Computed values

compound	symmetry	case	functional	volume [A^3/atom]
InLiMg₂S₄	I4̄2m	-	r²SCAN+D4	22.5
Li₆PO₅I	F4̄3m	-	r²SCAN+D3(BJ)-ATM	11.2
GaIn₃P₃As	Pm	at 4 GPa	DFT-r2SCAN	23.7
Rh₅Mg	P6̄2m	-	HSEsol	13.5
Al₃MgBa	F222	-	DFT-r2SCAN	25.2
TaIn₂AsO₈	Cmmm	-	DFT-HSE06	11.6
Cd₂AsBr	I4̄2d	-	HISS	31.1
Y4AsSb3	Cmmm	-	DFT-r2SCAN	28.6
Al4AsSbBi2	P2/m	-	HSEsol	22.7
Al₂GaInSb₂As₂	Cm	-	r²SCAN+D3(BJ)-ATM	27.0
Ag₂Ti	P4/nmm	-	DFT-HSE06	17.5
TiGe3C4	P3m1	-	PET-OMAD-S (machine-learned potential)	12.2